La2Ni4AgP3 [P-4m2], neutral Ag-on-Ni antisite (site 3 of 3), 30-atom cell
functional: GGA-PBEsol
mean radial displacement of the defect's first coordination shell (positive outward): 0.176 Å
largest host-atom relaxation distance: 0.198 Å

AlGa<sub>8</sub>Pd<sub>6</sub> [#148], neutral V<sub>Pd</sub> center, 30-atom cell
functional: r²SCAN
mean radial displacement of the defect's first coordination shell (positive outward): -0.069 Å
largest host-atom relaxation distance: 0.164 Å

WSSe [#58], neutral V<sub>W</sub> center, 24-atom cell
functional: r²SCAN+D3(BJ)
mean radial displacement of the defect's first coordination shell (positive outward): 0.019 Å
largest host-atom relaxation distance: 0.471 Å

Cr3Ni5 [Cmmm], neutral Ni vacancy (site 1 of 3), 32-atom cell
functional: r²SCAN
remark: doubtful
mean radial displacement of the defect's first coordination shell (positive outward): -0.025 Å
largest host-atom relaxation distance: 0.230 Å